We ran r2SCAN meta-GGA on wurtzite-derived BeSiN2 (temperature: 300) and found that its largest principal value of the r2SCAN BTE lattice thermal conductivity tensor at 300 K is 148.10 W m⁻¹ K⁻¹, its isotropic average of the lattice thermal conductivity tensor at 300 K without isotopic disorder (phonon Boltzmann equation, r2SCAN meta-GGA) is 150.32 W m⁻¹ K⁻¹, its four-phonon contribution to the total scattering rate of heat-carrying phonons at 300 K (BTE, r2SCAN) is 1.8 %, its phonon mean-free-path at a normalised accumulated thermal conductivity of 0.5 at 300 K (Peierls–Boltzmann equation, r²SCAN) is 196.7 nm, its κL along a at 300 K (BTE, r2SCAN) is 146.31 W m⁻¹ K⁻¹ and its lattice thermal cond. κ_latt ∥ b (T = 300 K, r2SCAN, Boltzmann eq.) is 139.97 W m⁻¹ K⁻¹.

When CuGa2AsSe2 [I-4m2] is calculated with r2SCAN meta-GGA, the κL along a at 300 K (BTE, r2SCAN) is 10.72 W m⁻¹ K⁻¹, the lattice thermal cond. κ_latt ∥ b (T = 300 K, r2SCAN, Boltzmann eq.) is 10.72 W m⁻¹ K⁻¹, the κL along c at 300 K (r2SCAN-BTE) is 7.19 W m⁻¹ K⁻¹, the phonon mean-free-path at a normalised accumulated thermal conductivity of 0.5 at 300 K (Peierls–Boltzmann equation, r²SCAN) is 123.4 nm, the isotropic average of the lattice thermal conductivity tensor at 300 K without isotopic disorder (phonon Boltzmann equation, r2SCAN meta-GGA) is 9.67 W m⁻¹ K⁻¹ and the four-phonon contribution to the total scattering rate of heat-carrying phonons at 300 K (BTE, r2SCAN) is 13.3 %.